Simulation summary

V_O near the interface of nitrided SiO2 on Si(001), 5.4 Å into the amorphous SiO2 from interface 1, at a site bonded to 2 Si | HSE06 (remark: one site in one model; shallow levels aren't counted) | equilibrium charge state for any Fermi level position in the Si gap 0.00 e
reaction Ru(EtCp)(dmpd)* → Ru(dmpd)* + (EtCp)* on Ru(10-15) precovered with 5.9 NH per nm², 1.69 nm² cell, dmpd: 2,4-dimethylpentadienyl | RPBE//rev-vdW-DF2 (remark: the barrier may be far too high, as the path may not begin at the reactant's lowest pose; the saddle has no imaginary mode on a rigid slab; the layer rearranges into a higher form than its reference, and a lower one may exist; the search may have missed a lower arrangement of the layer) | TS energy vs. gas-phase reactant 1.76 eV
the reaction CH3CH2OH* → CH3CH2O* + H* on Mo(110) precovered with 2.9 (CH3)3CN per nm², 1.75 nm² cell | rev-vdW-DF2 (remark: not checked against measurements) | energy change of the surface reaction, each species adsorbed on its own -1.53 eV
Si vacancy with added 2 H near the interface of HfO2/SiO2 on Si0.75Ge0.25(001) strained to Si, 3.1 Å into the Si0.75Ge0.25 from interface 1, the upper (001) face of Si0.75Ge0.25 against SiO2 | r2SCAN (remark: one site in one model; not checked against measurements) | energy required to remove 2 H as free atoms, with the charge staying at 0 6.48 eV | E_bind (positive = bound) referenced to 2 H atoms in vacuum, EF = EV of Si0.75Ge0.25 6.48 eV
elementary step CH2CHNCH* + * → CHCHNCH* + H* on NiAl(100) with Al termination | optB88-vdW//rev-vdW-DF2 (remark: not checked against measurements) | energy change of the surface reaction, each species adsorbed on its own -0.33 eV
the reactant complex of the gas-phase protolysis ReCl5 + (CH3)3CNH2 → Re((CH3)3CNH)Cl4 + HCl, triplet | r²SCAN-D4//ωB97X-D3(BJ) (ωB97X-V for some structures) (remark: not checked against measurements; strong spin-orbit coupling is left out) | enthalpy relative to the separated reactants at 298 K -127.5 kJ mol⁻¹
diffusion of aluminum along the Σ3 (112)[1-10] symmetrical tilt grain boundary in face-centered cubic rhodium | r2SCAN (remark: this method missed its lab check) | activation energy Q for diffusion parallel to [1-10], incl. any defect formation 2.45 eV | activation energy Q for diffusion parallel to [11-1], incl. any defect formation 2.55 eV | activation energy in the easiest direction minus the bulk value -1.02 eV | Ea,gb(min) − Ea,bulk + ΔE_seg -1.11 eV
hexagonal zirconium (Zr) (space group No. 194), interstitial boron (B_{i}) diffusion, at the highest saddle for diffusion within the (001) plane, B next to 6 Zr | r2SCAN | d_min(B-Zr) 2.27 angstrom | distance between the B atom and the closest Zr site of the perfect lattice 1.59 angstrom | B jump distance 3.24 angstrom
antiferrodistortive strontium titanium oxide, Cr_{Ti} defect, charge 0, spin 1, about C1 symmetry, nucleus: O with 1 Cr at 1.80 Å, 1 Ti at 2.14 Å and 4 Sr at 2.71 to 2.80 Å, 1.8 Å from the atom with the most spin | r²SCAN on HSE06 geometries (remark: some of the distortion may be the host's own; in a test radical the isotropic part was over 25% off the all-electron value) | isotropic hyperfine parameter a for ¹⁷O 1.67 MHz | uniaxial hyperfine constant b of the oxygen-17 nucleus (A∥ = a + 2b) -6.91 MHz
restructured clean m-ZrO2(001) after adsorption of 0.9 HCl molecules per nm², 1.07 nm² cell | rev-vdW-DF2//r²SCAN+rVV10 | modification-induced vacuum level shift, measured against the potential deep inside the slab -0.26 eV
amorphous In-Ga-Zn-O (In:Ga:Zn = 1:4:1), Ga atom (bonded to 5 O; 3.44 Å from the defect) at an O vacancy (charge +2; the missing O was bonded to 1 In and 2 Ga; nearest metals Ga at 2.6 Å, In at 2.6 Å, Ga at 2.8 Å, Ga at 3.0 Å and Ga at 3.2 Å) | r2SCAN (remark: not checked against measurements; a learned potential made the glass; without the cell's charged background, about 0.2 eV higher per unit of positive charge; with the core hole its sign may differ) | initial-state gallium 1s core-electron binding energy minus its mean value in the film without defects -0.20 eV | initial-state Ga 1s core-level shift (CLS) from the same atom's binding energy in the pristine structure 0.16 eV
cubic wolfram (W) (space group No. 223), one iodine atom captured by a single vacancy, the lowest of the inequivalent W sites, vacancies in equilibrium, under 1 bar of I2, if no compound forms | r2SCAN (remark: not checked against measurements) | log₁₀ ceq (dissolved I atoms per host atom, T = 100 °C) -75.0 | log₁₀ ceq (dissolved I atoms per host atom, T = 400 °C) -43.7 | log₁₀ ceq (dissolved I atoms per host atom, T = 800 °C) -29.1